First-principles data

| Crystal | Case | Method | Result |
|---|---|---|---|
| aqueous species Ga(H₃SiO₄)(OH)(H₂O)₄⁺ | octahedral, singlet, ligand bound by 1 O, protonated at O ×3; ligand, in any protonation state: silicate | B3LYP-D4/C-PCM with no outer waters | d(Ga–O_ligand) 1.883 Å; Ga–OH bond length 1.857 Å; shortest Ga–Ow bond distance 2.075 Å; longest Ga–water bond distance 2.110 Å |
| aqueous [Ga(H3SiO4)(H2O)5]²⁺ | octahedral, singlet, ligand bound by 1 O, protonated at O ×3; ligand, in any protonation state: silicate | B3LYP-D4/C-PCM with no outer waters | d(Ga–O_ligand) 1.868 Å; shortest Ga–Ow bond distance 2.019 Å; longest Ga–water bond distance 2.042 Å |